Crystal & Theory & Remark & Result \\
\hline
a-Zn$_{0.47}$Hf$_{0.24}$Sn$_{0.23}$In$_{0.06}$O$_{1.5}$ & r2SCAN+rVV10 & a learned potential made the glass & density 7.164 g/cc; E 121 GPa; avg. CN of cations 5.36; bond length (mean) 2.063 Å; E$_{form}$ -2.25 eV/atom \\
a-Si$_{0.43}$La$_{0.24}$Nb$_{0.19}$Al$_{0.14}$O$_{1.9}$ & r2SCAN+rVV10 & a learned potential made the glass & density 4.002 g/cc; E 73.3 GPa; avg. CN of cations 5.15; bond length (mean) 2.023 Å; E$_{form}$ -3.19 eV/atom \\
a-Se$_{0.59}$Sb$_{0.2}$Ge$_{0.16}$As$_{0.05}$ & r2SCAN+rVV10 & a learned potential made the glass & density 4.678 g/cc; E 16.3 GPa; ⟨CN⟩ 2.60; bond length (mean) 2.510 Å; E$_{form}$ -0.171 eV/atom \\
Fe$_{0.76}$B$_{0.19}$Si$_{0.05}$ amorphous alloy & r²SCAN & a learned potential made the glass & density 7.166 g/cc; ⟨CN⟩ 12.1; bond length (mean) 2.476 Å; E$_{form}$ -0.00481 eV/atom \\
a-Zr$_{0.5}$Nb$_{0.29}$Bi$_{0.21}$O$_{2.04}$ & r2SCAN+rVV10 & a learned potential made the glass & density 6.026 g/cc; E 98.2 GPa; avg. CN of cations 6.17; bond length (mean) 2.133 Å; E$_{form}$ -3.01 eV/atom \\
a-Ga$_{0.37}$Sn$_{0.37}$Zn$_{0.26}$O$_{1.55}$ & r2SCAN+rVV10 & a learned potential made the glass & density 5.961 g/cc; E 120 GPa; avg. CN of cations 5.03; bond length (mean) 1.994 Å; E$_{form}$ -1.82 eV/atom \\
a-Si$_{0.65}$La$_{0.3}$B$_{0.05}$O$_{1.82}$ & r2SCAN+rVV10 & a learned potential made the glass & density 3.733 g/cc; E 64.3 GPa; avg. CN of cations 4.83; bond length (mean) 1.997 Å; E$_{form}$ -3.20 eV/atom \\
amorphous Zr50B40Nb10 & r²SCAN & a learned potential made the glass & density 6.246 g/cc; bond length (mean) 2.793 Å; E$_{form}$ -0.318 eV/atom \\